Calculated properties

formula, space group, case, method, result
Mg5WC4, Pmmn, (011) surface, r²SCAN, surface energy 1.47 J/m2
layered perovskite Ca₃Ti₂O₇, -, -, HSEsol, electronic contribution to the dielectric constant 4.46; frequency of the lowest-lying optic mode at the zone centre 115 cm^-1; highest optical phonon frequency for q → 0 including the nonanalytic term 841 cm^-1; mean polar phonon frequency 159 cm^-1
CaP₃NOF₁₈, #143, -, r2SCAN+rVV10, crystallographic density D_x 2.67 g cm⁻³; decomposition energy ΔE_d (compound minus competing phases) 13 meV/atom; atomization energy per atom 4.26 eV/atom
YCrS3, Pnma, -, r²SCAN, CB to CB+1 separation ΔE at the CBM k-point 0.06 eV; minimum splitting between the top two valence bands near the VBM 0.00 eV; minimum eigenvalue of the hole effective-mass tensor 1.65 m₀; largest principal effective mass of holes 5.08 m₀; energy separation between the VBM and the opposite-spin valence band edge 0.02 eV; separation ΔE between the top valence band and the next lower band at the hole band edge 0.28 eV